| compound | system | functional | max. bond angle F-Ta-H [°] |
|---|---|---|---|
| gaseous TaHF3 | name: trifluorohydridotantalum | ωB97X-D3(BJ) | 122 |